Simulation summary

Compound & Method & Remark & Result \\
\hline
AlAs (110)/CuInSe2 (110) & r²SCAN+rVV10 & - & band offset VBM(AlAs) − VBM(CuInSe2) -0.58 eV \\
amorphous Ga0.8La0.2O1.5 on 4H-SiC & r²SCAN with hybrid band edges & a learned potential made the glass & valence-band offset ΔE_v (barrier for holes) 2.38 eV \\
Ti2N/Si (111) Schottky junction & r²SCAN & - & γ_int 0.98 J m-2 \\
film of PrMg (100) on BaSrTi2O6 (110) [perovskite (100)] & r²SCAN+rVV10 & - & closest atomic contact across the interface 2.53 Å; interface dipole Δ -1.49 eV \\